DFT results

## monolayer WSSe (Se side down) on Pd(100)
r²SCAN+rVV10 results
unrelaxed separation energy per unit area: 1.36 J m-2
vertical separation dz at the interface: 2.40 Å
WF of the contact: 5.17 eV
vacuum level with the sheet relative to that without it: 0.0493 eV

## ZrS2 monolayer/Bi (0001)
r²SCAN+rVV10 results
unrelaxed separation energy per unit area: 0.341 J m-2
vertical separation dz at the interface: 3.08 Å
WF of the contact: 4.04 eV
vacuum level with the sheet relative to that without it: 1.21 eV

## Sb2Te3 monolayer/Bi (0001)
r²SCAN+rVV10 results
unrelaxed separation energy per unit area: 0.316 J m-2
vertical separation dz at the interface: 3.21 Å
WF of the contact: 3.97 eV
vacuum level with the sheet relative to that without it: 0.247 eV

## GaS monolayer/NiAl (110)
r²SCAN+rVV10 results
unrelaxed separation energy per unit area: 0.269 J m-2
vertical separation dz at the interface: 3.64 Å
WF of the contact: 4.86 eV
vacuum level with the sheet relative to that without it: -0.213 eV

## monolayer MoSe2 on Cr(110)
r²SCAN+rVV10 results
unrelaxed separation energy per unit area: 1.63 J m-2
vertical separation dz at the interface: 2.30 Å
WF of the contact: 5.12 eV
vacuum level with the sheet relative to that without it: -0.600 eV

## monolayer BiOI on Rh(111)
r²SCAN+rVV10 results
unrelaxed separation energy per unit area: 0.833 J m-2
vertical separation dz at the interface: 2.53 Å
WF of the contact: 5.22 eV
vacuum level with the sheet relative to that without it: -0.808 eV

## monolayer MoSSe (S side down) on Cd(0001)
r²SCAN+rVV10 results
unrelaxed separation energy per unit area: 0.500 J m-2
vertical separation dz at the interface: 3.07 Å
WF of the contact: 3.86 eV
vacuum level with the sheet relative to that without it: 0.0496 eV

## ZrSe2 monolayer/Cu (111)
r²SCAN+rVV10 results
unrelaxed separation energy per unit area: 1.05 J m-2
vertical separation dz at the interface: 2.34 Å
WF of the contact: 4.91 eV
vacuum level with the sheet relative to that without it: 0.0660 eV

## Sb2Te3 monolayer/TaS2
r²SCAN+rVV10 results
unrelaxed separation energy per unit area: 0.323 J m-2
vertical separation dz at the interface: 3.28 Å
WF of the contact: 6.13 eV
vacuum level with the sheet relative to that without it: -1.10 eV

## monolayer Sb2Te3 on Hf(10-10)
r²SCAN+rVV10 results
remark: the sheet didn't stay whole
unrelaxed separation energy per unit area: 4.30 J m-2
vertical separation dz at the interface: 1.64 Å
WF of the contact: 3.90 eV
vacuum level with the sheet relative to that without it: 0.554 eV

## WSSe monolayer (Se side down)/Nb2CS2
r²SCAN+rVV10 results
unrelaxed separation energy per unit area: 0.376 J m-2
vertical separation dz at the interface: 3.22 Å
WF of the contact: 5.79 eV
vacuum level with the sheet relative to that without it: 0.155 eV

## ZrNCl monolayer/MoSi2 (110)
r²SCAN+rVV10 results
unrelaxed separation energy per unit area: 0.389 J m-2
vertical separation dz at the interface: 3.31 Å
WF of the contact: 4.19 eV
vacuum level with the sheet relative to that without it: 0.519 eV

## GaSe monolayer/TaSe2
r²SCAN+rVV10 results
unrelaxed separation energy per unit area: 0.249 J m-2
vertical separation dz at the interface: 3.48 Å
WF of the contact: 5.61 eV
vacuum level with the sheet relative to that without it: -0.233 eV